Simulation summary

YHfAg₄ (space group Cmmm, orthorhombic) / PBEsol / wavenumber of the lowest-lying optical phonon at the Brillouin zone centre (negative if imaginary) 25.68 cm^-1 / electron-phonon coupling strength λ 0.145 / 300 K electron mean free path 15.21 nm
Sr₂Sc₃InO₈ (space group Cm, monoclinic), +1.5% biaxial strain in the (100) plane / SevenNet-0 (machine-learned potential) / strain energy 4.052 meV/atom / mean in-plane stress (negative in compression) 3.247 GPa
ordered AlP₀.₄As₀.₆ (space group Cm, monoclinic) / PET-OMAD-S (machine-learned potential) / VRH shear modulus G 37.92 GPa / E_Hill 97.12 GPa / Poisson's ratio (Voigt–Reuss–Hill average) 0.280 / empirically estimated Vickers hardness 5.726 GPa / longitudinal acoustic velocity (polycrystalline average) 6.230 km/s / isotropic aggregate VS 3.441 km/s
Pd₂AgGa (space group P4/mmm, tetragonal) / r2SCAN / atomic volume 15 Å^3/atom
NbMoGe₄ (space group C2/m, monoclinic) / LDA / density of electronic states g(E) within roughly 0.2 eV on either side of the Fermi level 0.323 states/eV per atom
Sc4HfTiIn6 (space group I4/mmm), +2.25% biaxial strain in the (001) plane, other dimensions held / r2SCAN (remark: doubtful: two programs disagree under PBEsol) / magnetization M 0.3 μ_B/atom
VIrCo (space group P63/mmc), +0.75% biaxial strain in the (0001) plane / r2SCAN / wavenumber of the lowest-lying optical phonon at the Brillouin zone centre (negative if imaginary) 113.8 cm^-1
ordered Ba₀.₇₅Sr₀.₂₅CaSn (space group Pm, monoclinic) / HSE06 / calculated density 4.176 g/cm³ / mean nearest-neighbour (NN) spacing 3.359 angstrom / length of lattice vector a 8.789 angstrom / unit-cell parameter b 5.280 angstrom / cell parameter along the c axis 9.725 angstrom / angle between the a and c axes of the conventional cell 90.22 deg
Mn₂FeAl (space group F4̄3m, cubic) / MS-B86bl (remark: doubtful: it includes the strain energy of another functional's geometry) / ΔHf 0.0 eV/atom
TiPtSSe₃ (space group Pm, monoclinic) / LDA (remark: doubtful: it includes the strain energy of another functional's geometry) / ΔHf -0.8 eV/atom
BeHg₂Cd₂S₅ (space group Imm2, orthorhombic) / DD-PBE0 / theoretical bandgap 1.5 eV
Cs₂RbNbSe₃Te (space group Cm, monoclinic) / PBEsol / orientationally averaged electronic relative permittivity εr,∞ 4.591 / long-wavelength refractive index n∞ averaged over polarisation directions 2.143